First-principles data

At the PBE0 level, ordered InP0.8Sb0.2 (#119) (+1.5% uniaxial strain along [001], other dimensions held) shows a calculated bandgap of 1.17 eV.
According to DFT-PBEsol, Li2CaAg2As2 (R-3m) (-0.75% uniaxial strain along [0001]) has an electronic density of states near the Fermi level (within about 0.2 eV) of 0.129 states/eV per atom, a strain-induced change in total energy of 0.288 meV/atom and an axial stress under uniaxial loading (tensile positive) of -0.625 GPa.
At the DFT-r2SCAN level, Ir4Mn (C2/m) (at 4 GPa) shows a net spin moment of 0.00 Bohr magnetons per atom.
According to PET-OMat-S (machine-learned potential), InGaAl5P7 (#160) (+2% biaxial strain in the (0001) plane, other dimensions held) has a strain-induced change in total energy of 9.868 meV/atom and an average in-plane stress (σxx + σyy)/2 (tensile > 0) of 3.501 GPa.
At the SCAN level, Nb3Se2 (#139) (remark: doubtful: it includes the strain energy of another functional's geometry) shows an E_form of -0.66 eV per atom.
At the DFT-r2SCAN level, CdZnTe2 (P-4m2) (+1% uniaxial strain along [110]) shows a calculated direct gap Eg,dir of 1.320 eV.
At the MGGAC level, FeTlAl (I4mm) shows a net spin moment of 0.72 Bohr magnetons per atom.
At the DFT (LDA) level, Ru5Ni2Si2Ge2 (#156) (on the lattice of Co5Ni2Si2Ge2) shows an electronic density of states near the Fermi level (within about 0.4 eV) of 0.671 states/eV per atom.